Computed values

compound	system	functional	remark	result
cubic gallium(III) phosphide	Mg_Ga, charge -1, no free-carrier scattering, 1e20 defects/cm³	HSE06 (partly with r2SCAN force constants) + T-matrix and Boltzmann transport	the same calculation in r2SCAN missed its lab check on dopants that give free carriers; the defect's scattering is probably a little low	average phonon-defect relaxation rate 1/τ at 0.5 THz, force-constant change only 0.0079 ns⁻¹; average phonon-defect relaxation rate 1/τ at 1 THz, force-constant change only 0.14 ns⁻¹; average phonon-defect relaxation rate 1/τ at 1.5 THz, force-constant change only 0.93 ns⁻¹; average phonon-defect relaxation rate 1/τ at 2 THz, force-constant change only 6.3 ns⁻¹; average phonon-defect relaxation rate 1/τ at 3 THz, force-constant change only 56 ns⁻¹
zincite (zinc(II) oxide)	H_i, charge +1, no free-carrier scattering, 1e20 defects/cm³	PBEsol (partly with r2SCAN force constants) + T-matrix and Boltzmann transport	the same calculation in r2SCAN missed its lab check on dopants that give free carriers; the defect's scattering is probably a little low; rough, as an atom is too loosely held to be harmonic	average phonon-defect relaxation rate 1/τ at 1.5 THz, force-constant change only 120 ns⁻¹; average phonon-defect relaxation rate 1/τ at 2 THz, force-constant change only 75 ns⁻¹; average phonon-defect relaxation rate 1/τ at 3 THz, force-constant change only 54 ns⁻¹; average phonon-defect relaxation rate 1/τ at 4 THz, force-constant change only 48 ns⁻¹
3C-silicon carbide	Y_C, charge +3, Y relaxed off the site, no free-carrier scattering, 1e20 defects/cm³	r2SCAN + T-matrix and Boltzmann transport	this method missed its lab check on dopants that give free carriers; the defect's scattering is probably a little low	average phonon-defect relaxation rate 1/τ at 2 THz, force-constant change only 0.64 ns⁻¹; average phonon-defect relaxation rate 1/τ at 3 THz, force-constant change only 8.3 ns⁻¹; average phonon-defect relaxation rate 1/τ at 4 THz, force-constant change only 230 ns⁻¹; average phonon-defect relaxation rate 1/τ at 6 THz, force-constant change only 110 ns⁻¹; average phonon-defect relaxation rate 1/τ at 8 THz, force-constant change only 220 ns⁻¹; average phonon-defect relaxation rate 1/τ at 12 THz, force-constant change only 180 ns⁻¹
zinc-blende indium(III) phosphide	Ta_In, charge +2, no free-carrier scattering, 1e20 defects/cm³	r2SCAN + T-matrix and Boltzmann transport	this method missed its lab check on dopants that give free carriers; the defect's scattering is probably a little low	average phonon-defect relaxation rate 1/τ at 0.5 THz, force-constant change only 0.044 ns⁻¹; average phonon-defect relaxation rate 1/τ at 1 THz, force-constant change only 1.4 ns⁻¹; average phonon-defect relaxation rate 1/τ at 1.5 THz, force-constant change only 20 ns⁻¹; average phonon-defect relaxation rate 1/τ at 2 THz, force-constant change only 50 ns⁻¹; average phonon-defect relaxation rate 1/τ at 3 THz, force-constant change only 78 ns⁻¹